## Ruddlesden–Popper K<sub>3</sub>Cd<sub>2</sub>F<sub>7</sub>
PBEsol results
atomic volume: 18 Å³/atom

## GaAl<sub>2</sub>As<sub>3</sub> (space group P3m1, No. 156)
HSE06 results
calculated direct band gap: 1.905 eV

## Cs<sub>3</sub>SO<sub>4</sub>F (space group P-43m, No. 215)
PBEsol+D3 results
remark: doubtful
harmonic average of the effective mass of holes over crystal directions: 2.387 m_e

## Rb<sub>3</sub>CrO<sub>8</sub> (space group I-42m, No. 121)
HSE06 results
calculated energy band gap: 4.0 eV